BaAuGa (space group P63/mmc) | r²SCAN | shear modulus: 15 GPa | Young's modulus: 40 GPa
MgLi4 (space group R-3m, #166), (01-15)-oriented surface | r2SCAN+rVV10 | work function: 3.50 eV
Nd2NCl2F (space group Ibam, #72) | G0W0@r2SCAN, before the exciton (remark: 4f levels left out) | calculated band gap by G0W0, before the exciton: 4.30 eV
Mn5SiB2 (space group I4/mcm, #140), (001)-oriented surface | r²SCAN | work function: 4.60 eV
Sm2Fe4Co13 (space group R3m), (10-11) surface, slab: large | learned potential, on a structure that it relaxed and DFT didn't | adsorption energy of H2O by a learned potential, on a structure that it relaxed and DFT didn't: -0.85 eV | adsorption energy of NH3 by a learned potential, on a structure that it relaxed and DFT didn't: -0.97 eV | adsorption energy of H2O less that of NH3 by a learned potential, on a structure that it relaxed and DFT didn't: 0.123 eV
Al3PtZr2 (space group R-3m, #166) | r²SCAN | largest atomic moment: 0.33 μB | magnetisation: 0.00 T | size of the spin polarisation at Fermi level: 0.00 % | lead of parallel spins over the best other order: -10 meV per magnetic atom
Sc32AuSb31 (space group Im-3m) | GGA-PBEsol | net moment: 0.00 μB per atom
FePrGe3 (space group I4mm, #107), (101)-oriented surface | r²SCAN | surface energy: 1.14 J/m²